rock salt AlN with Mg on 12.5% of the cation sites and Ge on 12.5% of the cation sites (stress-free, one quasi-random Al36Mg6Ge6N48 cell) was studied in PBEsol (remark: not checked against measurements), where its unit-cell parameter a equals 4.093 Å. polar orthorhombic (Pca21) ZrO2 with N on 1.56% of the anion sites and Cl on 1.56% of the anion sites (stress-free, Zr32O62NCl cell) was studied in LDA (remark: not checked against measurements), where its unit-cell parameter a equals 5.229 Å, its unit-cell dimension along the b axis equals 5.034 Å and its unit-cell dimension along the c axis equals 5.046 Å. aluminum antimonide (F-43m, cubic) was studied in r2SCAN, where its a-axis lattice constant equals 6.176 Å. When it is measured, a = 6.138 Å (zincblende, 300 K). Pca2₁ HfO2 with Sc on 12.5% and Mo on 6.25% of the cation sites (stress-free, one quasi-random Hf26Sc4Mo2O64 cell) was studied in PBEsol (remark: not checked against measurements), where its unit-cell parameter a equals 5.233 Å, its unit-cell dimension along the b axis equals 5.004 Å and its unit-cell dimension along the c axis equals 5.033 Å. Within r2SCAN+rVV10, vacancy-compensated Ga-doped zinc-blende ZnO (Ga on 12.5% and vacancies on 6.25% of cation sites) (stress-free, one quasi-random Zn39Ga6O48 cell) is found to have a unit-cell parameter a of 4.532 Å. Within r2SCAN+rVV10, Be+Sn co-substituted AlN in the zinc blende structure (cation site fractions: Be 12.5%, Sn 12.5%) (stress-free, one quasi-random Al36Be6Sn6N48 cell) (remark: not checked against measurements) is found to have a unit-cell parameter a of 4.392 Å. rock salt-type AlN:Sr,Zr (4.17% Sr, 4.17% Zr, relative to all cations) (stress-free, one quasi-random Al44Sr2Zr2N48 cell) was studied in r2SCAN+rVV10 (remark: not checked against measurements), where its unit-cell parameter a equals 4.132 Å. Within PBEsol, Ca-doped rocksalt ZnO with 41.7% of the cation sites substituted (stress-free, one quasi-random Zn28Ca20O48 cell) (remark: not checked against measurements) is found to have a unit-cell parameter a of 4.504 Å.